Calculated properties

Compound & System & Method & Remark & ¹⁷O quadrupolar coupling constant C_Q [MHz] \\
\hline
amorphous InGaZnO4 (cooled at 3 K/ps) & O atom (bonded to 2 In and 2 Zn at 1.97 to 2.30 Å), defect-free, quenched sample 3 & LAK on r2SCAN geometries & such values missed their lab check; a learned potential made the glass & 2.16 \\